Computed values

Compound & Symmetry & Theory & Remark & avg. 1NN shell distance (Al site) [Å] \\
\hline
Al4N3P & Cm, no. 8 & r²SCAN & doubtful: the result may have an error that comes from the set-up or the analysis & 1.971 \\
AlNH2 & Cm, no. 8 & rev-vdW-DF2 & - & 1.618 \\